Computed values

TiZrGeSi3 [C2, no. 5], (100) surface, 4.3-Å-thick slab | MACE-MPA-0 (machine-learned potential) | E_surf 1.31 J m⁻²
Ag4ScY [P4/mmm, no. 123], (101) surface, 10.0-Å-thick slab | HSE06 | work function Φ 4.13 eV
Pd14FeTa [P4/mmm, no. 123] | MS-PBEl | DOS within ~0.4 eV of E_F 0.967 states/eV per atom | spin polarization near E_F -10.57 % | maximum local spin moment 3.471 Bohr magnetons
HgCd2Se2Te [Cm, no. 8] | PBEsol | bulk elastic modulus 48 GPa
Ti3Nb2Al2C3 [R-3m], neutral Ti-on-Nb antisite, 40-atom cell | PBEsol | DOS within ~0.4 eV of E_F 0.363 states/eV per atom
In3Ga4AsSb6 [Cm], neutral In-on-Sb antisite (site 1 of 6), 42-atom cell | r²SCAN (remark: doubtful: the moment doesn't fit the electron count, so bands are partly filled on this k-mesh) | total magnetic moment per cell 0.739 Bohr magnetons | maximum local spin moment 0.104 Bohr magnetons
Ni3Pt3Co [Imm2, no. 44], (010) surface, 5.4-Å-thick slab | SevenNet-0 (machine-learned potential) | E_surf 2.01 J m⁻²
La8As5P [I-4, no. 82], potassium replacing lanthanum (K_La) (9-fold site), substitution level 1/16 | LDA | DOS within ~0.4 eV of E_F 0.810 states/eV per atom
HgCd3MgTe5 [Cm, no. 8] | rMS-RPBEl | calculated minimum direct band gap 0.774 eV
Pd8Sn [I4/mmm], (110) surface, 17.6 Å film | TM | work function Φ 4.95 eV
CaSr2I6, selenium replacing iodine (Se_I) (next to 2 Ca and 1 Sr) in a sheet, substitution level 1/18 | PBEsol | electron affinity (EA) 5.35 eV
CuAgCaSi2 [I-4m2, no. 119] | HSE06 (remark: doubtful: it includes the strain energy of another functional's geometry) | formation enthalpy -0.29 eV/atom
GaCoRuGe [F-43m, no. 216], (110) surface, 8.3-Å-thick slab | HSE06 | calculated VBM–CBM gap 0.00 eV
hexagonal InYO3 [P63cm, no. 185] | r²SCAN | formation enthalpy -2.90 eV/atom
hP12-WB2, cobalt replacing tungsten (Co_W), substitution level 1/16 | SOGGA11 (remark: doubtful: it includes the strain energy of another functional's geometry) | ΔE_sub 0.53 eV
ZnCdS2 [Pmc21, no. 26], (010) surface, 20.6-Å-thick slab | HSE06 | calculated minimum direct band gap 2.697 eV
TiAg2Li2S4 [I-42m, no. 121], zirconium replacing titanium (Zr_Ti), substitution level 1/4 | PBEsol | calculated width of the largest electronic gap close to E_F 1.557 eV | calculated occupied-unoccupied gap 1.557 eV
HfTa2Ge2 [P4/mbm], (100) surface, 3.5 Å film | r²SCAN | work function Φ 4.53 eV
PdCuSn2 [P-3m1], (11-20) surface, 6.1 Å film | r2SCAN+SOC | DOS within ~0.2 eV of E_F 0.395 states/eV per atom
WLu6O12 [R-3, no. 148], sulfur replacing oxygen (S_O) (next to 4 Lu), S doping level: 4.17% | r²SCAN | length of lattice vector a 9.727 Å | length of lattice vector c 9.166 Å | doped-site bond distance d_avg, averaged over the 4 nearest neighbours 2.506 Å | ΔV_atom/V_atom 2.921 %
GaP [P42/mnm, no. 136], (001) surface, 7.7-Å-thick slab | r²SCAN | electron affinity (EA) 3.98 eV; vs lab value: GaP (cubic, F-43m): electron affinity 3.8 eV
Sn4AuPd2 [R-3m, no. 166], (10-11) surface, 7.5-Å-thick slab | HSE06 (remark: doubtful) | work function Φ 4.30 eV
Zn4CoHf5 [P4/mmm, no. 123], (110) surface, 6.8-Å-thick slab | r²SCAN | average nearest-neighbor distance ⟨d_NN⟩ 2.753 Å | distance between the top and bottom atomic planes of the slab 4.817 Å | shortest nearest-neighbor distance 2.503 Å
Ti3Cu [P4/mmm], neutral Ti vacancy (next to 4 Cu and 8 Ti), 32-atom cell, Cu-rich | BEEF-vdW (remark: doubtful: it includes the strain energy of another functional's geometry) | defect formation energy 2.11 eV